gallium mononitride, ($\mathrm{Ca_{Ga}}$–$\mathrm{Cd_{Ga}}$) defect complex, q = +1, S = 3/2, approximately C1 symmetry | DD-PBE0 on HSE06 geometries (remark: a state with opposed spins is lower; the ground state is unsure) | integrated spin density summed over all Ca sites: 0.07 electrons | integrated spin density summed over all Cd sites: 0.06 electrons | integrated spin density summed over all Ga sites: -0.06 electrons | integrated spin density summed over all N sites: 2.93 electrons